Calculated properties

LDA run on hexagonal MoBeB (P63/mmc), H_i defect finished: E_bind (single H interstitial) = -1.12 eV, relaxation volume of one H interstitial = 2.6 Å³, net cell magnetic moment change ΔM for one added H atom = 0.00 μB